Simulation summary

Q: What does DFT-r2SCAN give for SrPdAu11 in C2/m?
A: The ρλ product along the least favorable axis is 23.7 ×10⁻¹⁶ Ω m².

Task: estimate the DFT-r2SCAN result for HfTaIr in Pmmn.
Answer: ρλ product along the least favorable axis 25.1 ×10⁻¹⁶ Ω m²

Q: What does DFT-r2SCAN give for CrRh4CuIn2 in P4/mmm?
A: The ρλ product along the least favorable axis is 22.7 ×10⁻¹⁶ Ω m².

Q: What does DFT-r2SCAN give for AgZn4Ga in C2/m?
A: The ρλ product along the least favorable axis is 10.7 ×10⁻¹⁶ Ω m².

Q: What does DFT-r2SCAN give for HfPt2Al3 in Pmc21?
A: The ρλ product along the least favorable axis is 26.2 ×10⁻¹⁶ Ω m².

Task: estimate the DFT-r2SCAN result for Eu2RhIrSn4 in Amm2.
Answer: ρλ product along the least favorable axis 27.7 ×10⁻¹⁶ Ω m² and spin polarization of the current -34 %

Task: estimate the DFT-r2SCAN result for V2Rh3Zn in P4/mmm.
Answer: ρλ product along the least favorable axis 18.4 ×10⁻¹⁶ Ω m²

Q: What does DFT-r2SCAN give for Zr4InGe in P4/mcc?
A: The ρλ product along the least favorable axis is 19.4 ×10⁻¹⁶ Ω m².

Task: estimate the DFT-r2SCAN result for Mg8PtGa2 in C2/m.
Answer: ρλ product along the least favorable axis 21.0 ×10⁻¹⁶ Ω m²

Task: estimate the DFT-r2SCAN result for CaPd4Al6 in P-6m2.
Answer: ρλ product along the least favorable axis 21.5 ×10⁻¹⁶ Ω m²

Task: estimate the DFT-r2SCAN result for Sc2CoSi in Amm2.
Answer: ρλ product along the least favorable axis 74.4 ×10⁻¹⁶ Ω m²

Q: What does DFT-r2SCAN give for Fe2Ni5Cu in I4/mmm?
A: The ρλ product along the least favorable axis is 10.1 ×10⁻¹⁶ Ω m² and the spin polarization of the current is 75 %.

Q: What does DFT-r2SCAN give for Er2Cr2C3 in C2/m?
A: The ρλ product along the least favorable axis is 54.3 ×10⁻¹⁶ Ω m².

Task: estimate the r2SCAN+rVV10 result for CaMgBi3 in Pbcm.
Answer: ρλ product along the least favorable axis 58.1 ×10⁻¹⁶ Ω m²

Q: What does r2SCAN+rVV10 give for MnTeI in Pmmn?
A: The ρλ product along the least favorable axis is 33.0 ×10⁻¹⁶ Ω m² and the spin polarization of the current is 100 %.

Task: estimate the DFT-r2SCAN result for Ti2Nb8Rh in C2/m.
Answer: ρλ product along the least favorable axis 10.2 ×10⁻¹⁶ Ω m²

Q: What does DFT-r2SCAN give for NiTi6N3 in P21/m?
A: The ρλ product along the least favorable axis is 42.8 ×10⁻¹⁶ Ω m².

Task: estimate the DFT-r2SCAN result for Sc2MnPdC in P4/mmm.
Answer: ρλ product along the least favorable axis 20.3 ×10⁻¹⁶ Ω m²

Task: estimate the DFT-r2SCAN result for Ba2MgPt4Ge3 in P-4m2.
Answer: ρλ product along the least favorable axis 22.4 ×10⁻¹⁶ Ω m²

Task: estimate the DFT-r2SCAN result for Pt3In in I4/mmm.
Answer: ρλ product along the least favorable axis 30.8 ×10⁻¹⁶ Ω m²

Q: What does DFT-r2SCAN give for Ca3Zn2In9 in Immm?
A: The ρλ product along the least favorable axis is 22.5 ×10⁻¹⁶ Ω m².

Task: estimate the DFT-r2SCAN result for Ag9In2Sn in P4/mmm.
Answer: ρλ product along the least favorable axis 12.0 ×10⁻¹⁶ Ω m²

Q: What does DFT-r2SCAN give for TiNi2P2 in P-3m1?
A: The ρλ product along the least favorable axis is 14.1 ×10⁻¹⁶ Ω m².

Task: estimate the DFT-r2SCAN result for Hf3Cu4Si6 in I4/mmm.
Answer: ρλ product along the least favorable axis 45.5 ×10⁻¹⁶ Ω m²